Formula  Symmetry  Case  Theory  Average distance between the defect Li atom and 3 neighboring O atoms [Å]  Average distance between the defect Mg atom and 4 neighboring O atoms [Å]  net integrated spin magnetization [Bohr magnetons]
wurtzite ZnO  P63mc  Mg on Zn's site next to interstitial Li, charge +1, Cs symmetry  r2SCAN meta-GGA  1.922  1.971  0